Relaxed structures from a DFT study of these cases:
- tetrakis(ethylmethylamido)hafnium adsorbed on a full inhibitor layer of pyridine (bound by pyridine → pyridine*; 2.5 per nm²) on bare Ru(0001)
- the reaction Hf(NEtMe)4 → C12H31HfN4* + H* (by C-H scission; Hf(NEtMe)4 = tetrakis(ethylmethylamido)hafnium) at a full inhibitor layer of pyridine (bound by pyridine → pyridine*; 2.5 per nm²) on bare Ru(0001)
- the reaction Hf(NEtMe)4 → Hf(NEtMe)3* + NEtMe* (Hf(NEtMe)4 = tetrakis(ethylmethylamido)hafnium) at a full inhibitor layer of pyridine (bound by pyridine → pyridine*; 2.5 per nm²) on bare Ru(0001)
- tetrakis(ethylmethylamido)hafnium adsorbed on a full inhibitor layer of pyridine (bound by pyridine → pyridine*; 2.5 per nm²), less one molecule per cell, on bare Ru(0001)
- the reaction Hf(NEtMe)4 → C12H31HfN4* + H* (by C-H scission; Hf(NEtMe)4 = tetrakis(ethylmethylamido)hafnium) at a full inhibitor layer of pyridine (bound by pyridine → pyridine*; 2.5 per nm²), less one molecule per cell, on bare Ru(0001)

They can include metastable forms and reference structures, such as a clean host or a free molecule. Learned potentials proposed many of the starting structures, and made any amorphous part.

A slab (C32H52HfN8Ru100), relaxed in r2SCAN+rVV10 with the first 50 atoms held:
193
Lattice="13.485 0 0 -6.7425 11.6784 0 0 0 30" pbc="T T F"
Ru 0 1.557 6
Ru 2.697 1.557 6
Ru 5.394 1.557 6
Ru 8.091 1.557 6
Ru 10.788 1.557 6
Ru -1.349 3.893 6
Ru 1.348 3.893 6
Ru 4.045 3.893 6
Ru 6.742 3.893 6
Ru 9.439 3.893 6
Ru -2.697 6.229 6
Ru 0 6.229 6
Ru 2.697 6.229 6
Ru 5.394 6.229 6
Ru 8.091 6.229 6
Ru -4.046 8.564 6
Ru -1.349 8.564 6
Ru 1.348 8.564 6
Ru 4.045 8.564 6
Ru 6.742 8.564 6
Ru -5.394 10.9 6
Ru -2.697 10.9 6
Ru 0 10.9 6
Ru 2.697 10.9 6
Ru 5.394 10.9 6
Ru 1.348 0.779 8.126
Ru 4.045 0.779 8.126
Ru 6.742 0.779 8.126
Ru 9.439 0.779 8.126
Ru 12.136 0.779 8.126
Ru 0 3.114 8.126
Ru 2.697 3.114 8.126
Ru 5.394 3.114 8.126
Ru 8.091 3.114 8.126
Ru 10.788 3.114 8.126
Ru -1.349 5.45 8.126
Ru 1.348 5.45 8.126
Ru 4.045 5.45 8.126
Ru 6.742 5.45 8.126
Ru 9.439 5.45 8.126
Ru -2.697 7.786 8.126
Ru 0 7.786 8.126
Ru 2.697 7.786 8.126
Ru 5.394 7.786 8.126
Ru 8.091 7.786 8.126
Ru -4.046 10.121 8.126
Ru -1.349 10.121 8.126
Ru 1.348 10.121 8.126
Ru 4.045 10.121 8.126
Ru 6.742 10.121 8.126
Ru -0.004 1.545 10.24
Ru 2.706 1.549 10.234
Ru 5.387 1.556 10.244
Ru 8.096 1.568 10.241
Ru 10.797 1.565 10.245
Ru -1.362 3.882 10.241
Ru 1.347 3.892 10.243
Ru -2.717 6.23 10.238
Ru 0.008 6.224 10.219
Ru 2.694 6.215 10.236
Ru 5.392 6.231 10.235
Ru 1.348 8.575 10.246
Ru 4.056 8.561 10.234
Ru 6.737 8.561 10.246
Ru 2.686 10.889 10.24
Ru 4.039 3.888 10.259
Ru 6.753 3.878 10.255
Ru 9.446 3.881 10.253
Ru 8.078 6.226 10.262
Ru -4.047 8.569 10.253
Ru -1.362 8.562 10.255
Ru -5.385 10.886 10.261
Ru -2.697 10.907 10.266
Ru 0.002 10.883 10.251
Ru 5.403 10.888 10.262
Ru 6.787 0.716 12.335
Ru 1.363 0.774 12.271
Ru 9.465 0.807 12.269
Ru 12.177 0.763 12.28
Ru 0.002 3.052 12.321
Ru 2.697 3.126 12.273
Ru 5.377 3.169 12.347
Ru 1.328 5.407 12.34
Ru 4.018 5.442 12.27
Ru 9.391 5.435 12.276
Ru -1.392 5.461 12.308
Ru 6.716 5.461 12.279
Ru 2.646 7.722 12.31
Ru -2.708 7.76 12.329
Ru -0.007 7.788 12.262
Ru -1.303 10.08 12.287
Ru 4.066 10.161 12.345
Ru 6.758 10.171 12.29
Ru 4.064 0.813 12.386
Ru 8.068 3.109 12.38
Ru 10.802 3.082 12.399
Ru 5.364 7.769 12.361
Ru 8.079 7.756 12.385
Ru 1.393 10.071 12.365
Ru -4.053 10.163 12.41
N 0.68 5.093 14.346
C 5.97 0.528 14.415
N 4.718 1.154 14.421
C 7.284 2.66 14.44
C -1.846 3.516 14.444
C 0.657 3.701 14.391
C -0.587 5.688 14.37
C 3.54 7.387 14.387
C 9.111 7.371 14.417
N -3.034 7.78 14.417
N 4.766 8.043 14.395
C -2.805 9.127 14.436
C 4.667 9.434 14.423
C 2.17 9.493 14.428
C 7.222 1.205 14.471
C 4.781 2.544 14.453
C -0.522 2.912 14.473
C 5.978 3.307 14.501
C -1.813 4.971 14.453
C 2.272 8.033 14.459
C 8.017 8.268 14.523
C -5.173 9.686 14.473
C 3.457 10.172 14.499
C -3.821 10.122 14.567
H 1.603 3.244 14.677
H 3.586 6.329 14.654
H 8.962 6.333 14.714
H -0.604 6.736 14.671
H -1.772 9.396 14.66
H 5.58 9.929 14.728
H -0.794 11.168 14.735
H 8.081 0.659 14.849
H 3.853 3.026 14.752
H -2.661 5.52 14.836
H 1.445 7.445 14.839
H -5.94 10.39 14.781
H -0.421 1.907 14.855
H 5.919 4.327 14.872
H 7.064 7.931 14.915
H -3.555 11.109 14.929
H 3.502 11.184 14.888
H 8.09 3.127 15.003
H 1.35 9.932 15.002
H 10.876 3.029 15.053
H 12.467 0.184 15.553
H 1.317 0.936 15.595
H 9.553 4.348 16.227
C 12.507 0.158 16.659
C 1.289 0.879 16.705
H -0.463 4.464 16.848
H 3.317 1.566 16.877
H 6.037 10.806 16.943
H -5.171 11.516 16.94
H 11.486 0.339 17.009
H 2.112 2.858 17.022
H 1.175 5.073 17.067
N -0.05 1.132 17.189
C 9.136 4.561 17.213
H 8.84 5.612 17.242
C 2.333 1.819 17.277
H 8.235 3.958 17.339
H 9.095 1.743 17.543
C 0.211 4.938 17.579
H -0.209 5.935 17.777
H -2.494 4.985 18.212
N 10.716 2.925 18.285
C 10.166 4.271 18.303
H 2.372 1.746 18.368
C 9.698 1.905 18.449
Hf -0.792 2.442 18.589
H 10.152 0.943 18.713
N 0.325 4.114 18.767
H 2.32 4.569 19.22
H 8.999 2.158 19.263
H 9.693 4.469 19.282
H -6.206 11.506 19.449
H 1.089 6.715 19.549
C 1.331 4.557 19.71
N -0.575 1.384 20.324
C 1.063 5.934 20.31
C 0.152 0.131 20.424
H 1.388 3.814 20.512
H 0.082 5.963 20.791
H 6.252 11 20.802
H 10.712 2.982 20.983
H 1.004 0.213 21.116
H 1.82 6.178 21.058
H -1.269 3.892 21.175
C 12.398 1.777 21.624
C 11.613 3.078 21.591
H 11.759 0.977 22.034
H -0.247 1.878 22.331
H 11.314 3.369 22.599
